Simulation summary

Calculations on LaPdSn (space group P-6m2) with r2SCAN+SOC yield a formation enthalpy of -0.97 eV atom⁻¹. Calculations on Ba2HfS2Se2 (space group I4/mmm) with SG4 (remark: doubtful) yield a harmonic mean of the directional hole effective masses of 0.532 mₑ.